Simulation summary

Calculations on Si-site Ir (IrSi) (site 1 of 3) in beta′-Mg9Si5 (site fraction 1/10) with TM yield a ΔE_sub of 0.7 eV.
With GGA-PBEsol, we obtain for Ir-site Au (AuIr) in Ir2TaZr (space group P4/mmm, #123) (site fraction 1/16) a ΔE_sub of 0.9 eV.
Calculations on In-site Ir (IrIn) in ZnGaInO4 (space group R3m, #160) (site fraction 1/7) with vdW-DF3-opt1 yield a ΔE_sub of 2.9 eV.
With r2SCAN meta-GGA, we obtain for Br substituting for S in Mg4STe3 (space group Pmn21) (1 in 4) a ΔE_sub of 2.5 eV.
With GGA-PBEsol, we obtain for Zr substituting for Hf (site 3 of 4) in Hf4TaNb3N8 (space group Pm) (1 in 8) a ΔE_sub of -0.1 eV.
With HSE06 hybrid DFT, we obtain for S substituting for P (next to 3 Al and 1 In) in InAl3PAs3 (space group P3m1) (1 in 6) (remark: doubtful: it includes the strain energy of another functional's geometry) a ΔE_sub of 0.8 eV.
With PET-OMat-S (machine-learned potential), we obtain for Rh-site Co (CoRh) in ZnRh2Ge (space group P4/mmm, #123) (site fraction 1/16) a ΔE_sub of 0.8 eV.
With SCAN, we obtain for Bi-site Sn (SnBi) (site 1 of 3) in Bi3SbSe3Te3 (space group Cm, #8) (site fraction 1/12) (remark: doubtful: it includes the strain energy of another functional's geometry) a ΔE_sub of 0.3 eV.